First-principles data

r2SCAN meta-GGA predicts that PbHo2Te4 (space group Pnma) has a modulus of rigidity of 19 GPa and an elastic modulus (E) of 49 GPa.